Computed values

dimagnesium silicate (Mg2SiO4) (No. 164), substitutional Rh on the Mg site (site 1 of 2), sublattice concentration 1/12; r2SCAN meta-GGA; net spin moment of the cell 0.999 μB; largest spin moment on one atom 0.896 μB
ordered Zr0.5Ti0.5F3 (No. 166), substitutional Hf on the Zr site, sublattice concentration 1/4; HSE06 hybrid DFT; net spin moment of the cell 0.000 μB; largest spin moment on one atom 1.417 μB
Sr2CoZnO2Se2 (No. 8), substitutional F on the O site (next to 1 Zn), sublattice concentration 1/8; r2SCAN+rVV10 (remark: doubtful); net spin moment of the cell 0.333 μB; largest spin moment on one atom 2.204 μB
sanmartinite (zinc tungsten oxide), substitutional B on the Zn site, sublattice concentration 1/4; vdW-DF-C09; net spin moment of the cell 1 μB; largest spin moment on one atom 0.684 μB
ordered W0.25Mo0.75S2 (No. 187), neutral Mo vacancy defect (site 2 of 2), periodic cell with 48 atoms; rev-vdW-DF2 (remark: doubtful: the moment doesn't fit the electron count, so bands are partly filled on this k-mesh); net spin moment of the cell 1.822 μB; largest spin moment on one atom 0.239 μB
W2MoSe2Te4 (No. 187), neutral interstitial W, periodic cell with 36 atoms; rVV10 (remark: doubtful: the moment doesn't fit the electron count, so bands are partly filled on this k-mesh); net spin moment of the cell 0.665 μB; largest spin moment on one atom 0.087 μB
manganese fluorotitanate (MnTiF6) (No. 148), neutral F vacancy defect, periodic cell with 32 atoms; r2SCAN meta-GGA; net spin moment of the cell 21 μB; largest spin moment on one atom 4.389 μB
Na2CrF4 (P21/c), Br substituting for F (3-fold site), 1 in 16; r2SCAN meta-GGA; net spin moment of the cell 16 μB; largest spin moment on one atom 3.292 μB
Ga7As2Sb5 (No. 8), neutral Sb-on-Ga antisite (site 6 of 7), periodic cell with 42 atoms; ωB97X (remark: doubtful: the run may have ended in a false, metastable or unconverged electronic or spin state); net spin moment of the cell 0.442 μB; largest spin moment on one atom 0.049 μB
SrVSi2O7 (No. 11), substitutional Al on the vanadium site, sublattice concentration 1/4; r2SCAN+rVV10; net spin moment of the cell 2 μB; largest spin moment on one atom 0.544 μB
wolframite-type ScNbO4 (P2/c), Mn substituting for Sc, 1 in 4; r2SCAN meta-GGA; net spin moment of the cell 4 μB; largest spin moment on one atom 3.455 μB
fergusonite yttrium orthoniobate (No. 15), substitutional Sc on the Nb site, sublattice concentration 1/4; vdW-DF-cx; net spin moment of the cell 2 μB; largest spin moment on one atom 0.650 μB
RaB2PbO6 (No. 148), neutral interstitial H, periodic cell with 40 atoms; DFT (PBEsol); net spin moment of the cell 1 μB
Sc2GaAl2N5 (No. 160), neutral Sc vacancy defect (site 2 of 2), periodic cell with 40 atoms; r2SCAN+D3(BJ) (remark: doubtful: the moment doesn't fit the electron count, so bands are partly filled on this k-mesh); net spin moment of the cell 2.218 μB; largest spin moment on one atom 0.327 μB
In5GaSe3S3 (No. 156), substitutional Pb on the Ga site, sublattice concentration 1/4; r2SCAN+D3(BJ) (remark: doubtful: the moment doesn't fit the electron count, so bands are partly filled on this k-mesh); net spin moment of the cell 0.559 μB; largest spin moment on one atom 0.068 μB
Na2GaI3 (No. 12), substitutional Te on the I site (site 1 of 2), sublattice concentration 1/15; mBJ; net spin moment of the cell 1 μB; largest spin moment on one atom 0.173 μB
Rb2HgO2 (No. 139), substitutional Ga on the Hg site, sublattice concentration 1/9; r2SCAN meta-GGA; net spin moment of the cell 1 μB; largest spin moment on one atom 0.140 μB
CaV2O5 (No. 59), substitutional Nb on the vanadium site, 25% Nb doping; PBEsol+SOC (remark: not the ground state; doubtful: the moment doesn't fit the electron count, so bands are partly filled on this k-mesh); net spin moment of the cell 3.25 μB; largest spin moment on one atom 1.149 μB; largest orbital moment on one atom, in size 0.021 μB
dilithium metasilicate (Li2SiO3) (No. 36), neutral Si vacancy defect, periodic cell with 36 atoms; DFT (PBEsol); net spin moment of the cell 2 μB
LaInF6 (No. 225), neutral interstitial H, periodic cell with 32 atoms; r2SCAN meta-GGA; net spin moment of the cell 1 μB
Ru7Ir3 (No. 187), substitutional Fe on the Ru site (site 4 of 4), 4.76% Fe doping; DFT (PBEsol) (remark: doubtful); net spin moment of the cell 1.082 μB
VSn4S3Se7 (P3m1), Sb substituting for Sn (site 2 of 4), 1 in 12; HISS (remark: doubtful: the cells may differ in a second way, such as a distortion that only some of them made, so their differences needn't come from the stated change); net spin moment of the cell 3.561 μB
Fr2AgBiCl6 (Fm-3m), neutral Cl vacancy, 30-atom cell; r2SCAN+D4; net spin moment of the cell 1 μB; largest spin moment on one atom 0.349 μB
sodalite-type C4A3, substitutional Nb on the Ca site, sublattice concentration 1/8; r2SCAN meta-GGA; net spin moment of the cell 3 μB